Calculated properties

Hf3N4 (space group Pnma)
functional: r2SCAN shifted to the HSE06 gap
refractive index along the a axis at 589 nm: 2.96
refractive index along the b axis at 589 nm: 3.10
real part of the refractive index for E ∥ c at 589 nm: 3.14